{"compound": "monoclinic PuAgRbCl5", "space_group": "C2/c", "method": "r2SCAN+U", "VBM-referenced center of mass of the occupied Pu 5f partial DOS [eV]": -0.56, "Cl 3p electron count per atom (filled states)": 5.5, "VBM-referenced center of mass of the occupied Cl 3p partial DOS [eV]": -2.83}
{"compound": "monoclinic CuLaTe2", "space_group": "P21/c", "method": "r2SCAN+rVV10", "VBM-referenced center of mass of the occupied Te 5s partial DOS [eV]": -11.15, "Te 5p electron count per atom (filled states)": 4.6, "VBM-referenced center of mass of the occupied Te 5p partial DOS [eV]": -2.75}
{"compound": "monoclinic Tl2LiRb3I6", "space_group": "C2/m", "method": "r2SCAN+rVV10", "VBM-referenced center of mass of the occupied I 5p partial DOS [eV]": -1.20}
{"compound": "tetragonal TlCsGeBr4", "space_group": "I4mm", "method": "r2SCAN+rVV10", "VBM-referenced center of mass of the occupied Ge 4s partial DOS [eV]": -7.04, "Ge 4p electron count per atom (filled states)": 1.7, "Br 4p electron count per atom (filled states)": 5.4, "VBM-referenced center of mass of the occupied Br 4p partial DOS [eV]": -2.92}
{"compound": "orthorhombic caesium tetrachlorogallate (CsGaCl4)", "space_group": "Pnma", "method": "r2SCAN+rVV10", "VBM-referenced center of mass of the occupied Cl 3p partial DOS [eV]": -1.02}
{"compound": "cubic Pa6CoBr15", "space_group": "Im-3m", "method": "r2SCAN+U+rVV10", "VBM-referenced center of mass of the occupied Br 4p partial DOS [eV]": -4.35}
{"compound": "orthorhombic CaTl2CsCl5", "space_group": "Immm", "method": "r2SCAN+rVV10", "VBM-referenced center of mass of the occupied Cl 3p partial DOS [eV]": -1.58}
{"compound": "monoclinic ThIBr3", "space_group": "C2/m", "method": "r2SCAN+rVV10", "VBM-referenced center of mass of the occupied Br 4p partial DOS [eV]": -1.69}
{"compound": "triclinic Sn2Ag14Se9", "space_group": "P-1", "method": "DFT-r2SCAN", "VBM-referenced center of mass of the occupied Se 4p partial DOS [eV]": -2.86}
{"compound": "orthorhombic TaC2H6SeCl5", "space_group": "Cmc21", "method": "r2SCAN+rVV10", "VBM-referenced center of mass of the occupied Se 4p partial DOS [eV]": -2.24, "Cl 3p electron count per atom (filled states)": 5.3, "VBM-referenced center of mass of the occupied Cl 3p partial DOS [eV]": -2.41}
{"compound": "hexagonal SnCuGd3S7", "space_group": "P63", "method": "DFT-r2SCAN", "VBM-referenced center of mass of the occupied Sn 5s partial DOS [eV]": -8.68, "Sn 5p electron count per atom (filled states)": 1.9, "S 3p electron count per atom (filled states)": 4.7, "VBM-referenced center of mass of the occupied S 3p partial DOS [eV]": -2.61}
{"compound": "monoclinic Nb3Tl2Cl9", "space_group": "C2/m", "method": "r2SCAN+rVV10", "VBM-referenced center of mass of the occupied Cl 3p partial DOS [eV]": -4.40}
{"compound": "KBiGeS3", "space_group": "P21/m", "method": "r2SCAN+rVV10", "VBM-referenced center of mass of the occupied Ge 4s partial DOS [eV]": -7.32, "Ge 4p electron count per atom (filled states)": 2.2, "S 3p electron count per atom (filled states)": 4.7, "VBM-referenced center of mass of the occupied S 3p partial DOS [eV]": -2.66}
{"compound": "hexagonal zinc thioindate", "space_group": "P-3m1", "method": "r2SCAN+rVV10", "VBM-referenced center of mass of the occupied S 3p partial DOS [eV]": -2.86}
{"compound": "triclinic Fe2CdTlCl8", "space_group": "P1", "method": "r2SCAN+U+rVV10", "VBM-referenced center of mass of the occupied Fe 3d partial DOS [eV]": -5.05, "Cl 3p electron count per atom (filled states)": 5.6, "VBM-referenced center of mass of the occupied Cl 3p partial DOS [eV]": -2.81}
{"compound": "orthorhombic AuLaSe2", "space_group": "Pbcm", "method": "r2SCAN+rVV10", "VBM-referenced center of mass of the occupied Se 4p partial DOS [eV]": -2.57}
{"compound": "orthorhombic ThMgBa2Se5", "space_group": "Cmc21", "method": "r2SCAN+rVV10", "VBM-referenced center of mass of the occupied Se 4p partial DOS [eV]": -1.44}
{"compound": "rhombohedral Nb6SrTl2Cl18", "space_group": "R-3", "method": "DFT-r2SCAN", "VBM-referenced center of mass of the occupied Cl 3p partial DOS [eV]": -4.38}
{"compound": "trigonal K3Sb2Cl9", "space_group": "P-3m1", "method": "r2SCAN+rVV10", "VBM-referenced center of mass of the occupied Cl 3p partial DOS [eV]": -3.21}
{"compound": "Na3Tl3MnI8", "space_group": "R-3m", "method": "r2SCAN+U+rVV10", "VBM-referenced center of mass of the occupied I 5p partial DOS [eV]": -1.75}
{"compound": "monoclinic MnBaTl2Cl6", "space_group": "P21/c", "method": "r2SCAN+U+rVV10", "VBM-referenced center of mass of the occupied Mn 3d partial DOS [eV]": -2.65, "Cl 3p electron count per atom (filled states)": 5.6, "VBM-referenced center of mass of the occupied Cl 3p partial DOS [eV]": -2.00}
{"compound": "orthorhombic ZnGeAsP", "space_group": "I212121", "method": "DFT-r2SCAN", "VBM-referenced center of mass of the occupied As 4s partial DOS [eV]": -10.96, "As 4p electron count per atom (filled states)": 3.9, "VBM-referenced center of mass of the occupied As 4p partial DOS [eV]": -3.01, "P 3p electron count per atom (filled states)": 4.0, "VBM-referenced center of mass of the occupied P 3p partial DOS [eV]": -3.33}
{"compound": "orthorhombic Cs5AsS4Br2", "space_group": "Amm2", "method": "r2SCAN+rVV10", "VBM-referenced center of mass of the occupied S 3p partial DOS [eV]": -1.18, "Br 4p electron count per atom (filled states)": 5.8, "VBM-referenced center of mass of the occupied Br 4p partial DOS [eV]": -1.66}
{"compound": "monoclinic Al2Ba3As4", "space_group": "C2/c", "method": "r2SCAN+rVV10", "VBM-referenced center of mass of the occupied As 4p partial DOS [eV]": -1.77}
{"compound": "Rb2LiInP2", "space_group": "Ibam", "method": "r2SCAN+rVV10", "VBM-referenced center of mass of the occupied P 3p partial DOS [eV]": -1.48}
{"compound": "tetragonal In2NaRbBr8", "space_group": "I-4m2", "method": "r2SCAN+rVV10", "VBM-referenced center of mass of the occupied Br 4p partial DOS [eV]": -0.85}
{"compound": "triclinic CeSe2Br2", "space_group": "P-1", "method": "r2SCAN+rVV10", "VBM-referenced center of mass of the occupied Br 4p partial DOS [eV]": -2.54}
{"compound": "MgCdIn4Se8", "space_group": "R3m", "method": "r2SCAN+rVV10", "VBM-referenced center of mass of the occupied Se 4p partial DOS [eV]": -1.94}
{"compound": "triclinic Cu2CeKCl8", "space_group": "P-1", "method": "r2SCAN+U", "VBM-referenced center of mass of the occupied Cu 3d partial DOS [eV]": -1.63, "Cl 3p electron count per atom (filled states)": 5.4, "VBM-referenced center of mass of the occupied Cl 3p partial DOS [eV]": -2.84}
{"compound": "Cs3SnGe2Br9", "space_group": "P-3m1", "method": "r2SCAN+rVV10", "VBM-referenced center of mass of the occupied Ge 4s partial DOS [eV]": -7.79, "Ge 4p electron count per atom (filled states)": 1.7, "Br 4p electron count per atom (filled states)": 5.5, "VBM-referenced center of mass of the occupied Br 4p partial DOS [eV]": -3.69}
{"compound": "monoclinic SnRbSbTe3", "space_group": "P21/m", "method": "r2SCAN+rVV10", "VBM-referenced center of mass of the occupied Sb 5s partial DOS [eV]": -8.73, "Sb 5p electron count per atom (filled states)": 2.6, "Te 5s electron count per atom (filled states)": 1.8, "VBM-referenced center of mass of the occupied Te 5s partial DOS [eV]": -11.02, "Te 5p electron count per atom (filled states)": 4.5, "VBM-referenced center of mass of the occupied Te 5p partial DOS [eV]": -2.40}
{"compound": "tetragonal InNaRb2Br6", "space_group": "I4/m", "method": "r2SCAN+rVV10", "VBM-referenced center of mass of the occupied Br 4p partial DOS [eV]": -1.04}